Calculated properties

| crystal | space group | case | method | remark | result |
|---|---|---|---|---|---|
| amorphous SiO₂ with 4.1 OH per 100 Å² of surface | - | reaction O-H* + Mo(PhEt)2 → O-Mo(PhEt)(PhEt·H)* (Mo(PhEt)2 = bis(ethylbenzene)molybdenum) at a full inhibitor layer of acetic acid (bound by AcOH + OH* → C2H3O2* + H2O; 3.4 per nm²), 1.45 nm² cell | r²SCAN+rVV10 | a spectator ligand has slipped on or left its metal; one patch of a glass that a learned potential made; the slab has a lower form | reacting H···C separation at the transition state 2.14 Å; reacting Mo···O separation at the transition state 3.29 Å; reacting O···H separation at the transition state 1.54 Å; reacting Mo···C separation at the transition state 2.26 Å |
| gas-phase dissociation IrCp(PF3) → Ir(PF3) + Cp | - | - | B2GP-PLYP-D3(BJ)//ωB97X-D3(BJ) | not checked against measurements; a ground state's spin is unsure | D_0 3.31 eV |
| hydroxylated monoclinic ZrO2(-111), with 4.5 bridging OH per nm², carrying the product of O-H* + MoO2Cl2 → O-MoO2Cl* + HCl | - | reaction MoO2Cl* + H2 → MoHO2* + HCl, 1.33 nm² cell, gas at 10 Pa | transition-state theory on optB88-vdW//r²SCAN+rVV10 | not checked against measurements; the precursor's own reaction is doubtful | Arrhenius Ea of the reaction from the adsorbed state at 250 °C 1.72 eV; log10 k_fwd (k_fwd in s⁻¹, adsorbed reactant) at 250 °C -4.9; log10 of the reverse rate constant in s⁻¹ at 250 °C 10.6; log10 of the reactive sticking probability at 250 °C -18.1 |
| Si dangling bond with two Ge back bonds and one O back bond near the interface between a HfO₂/SiO₂ stack and Si₀.₇₅Ge₀.₂₅(001) strained to the Si lattice constant | - | 0.4 Å into the Si0.75Ge0.25 from interface 4, the lower (001) face of Si0.75Ge0.25 against SiO2, total charge 0, reaction: Si• + HCl → Si-Cl + H | HSE06 + transition-state theory with a kT/h prefactor | one path at one site in one model; the released atom ends up bonded, not free; not checked against measurements | log10 kf (kf in s⁻¹, ZPE-corrected) at 125 °C 3.1; log10 kf (kf in s⁻¹, ZPE-corrected) at 400 °C 7.3 |
| HCN adsorbed on W(110) | - | - | rev-vdW-DF2 | this method missed its lab check | adsorbate binding energy (negative = attractive) -3.62 eV; formation energy E_f with respect to gaseous CH₄, NH₃ and H₂ -0.41 eV |
| electron-impact ion-pair formation of Se⁺ and F⁻ from gas-phase SeF | - | - | B2GP-PLYP-D3(BJ)//ωB97X-D3(BJ) | not checked against measurements | 0 K thermochemical threshold energy 9.62 eV |
| CoSi2 | Fm-3m | free-standing 0.71 nm thick (100) film, 5 atomic layers, both faces Si-terminated, with 7.1 H atoms/nm² adsorbed in an ordered layer on the top face | PBEsol on rescaled r²SCAN geometries | not checked against measurements | adsorption energy per H atom relative to ½ H₂ (negative = bound, no ZPE) -0.60 eV |
| second transition state in the aqueous cleavage of the Si-N bond of Si(OH)3-N(SiH3)2 (a cluster model of silicon nitride) by water (helped by NH4⁺) | - | 3 further explicit waters, etchant at 1 mol/L, associative path; at this point: Si-N breaks and 2 H transfers | ωB97M-V/SMD//B3LYP-D4 | - | Si-N Wiberg bond order (bond to the leaving group) 0.38; intrinsic atomic orbital (IAO) charge on the Si center 1.85 e; IAO partial charge of the leaving nitrogen atom -1.10 e |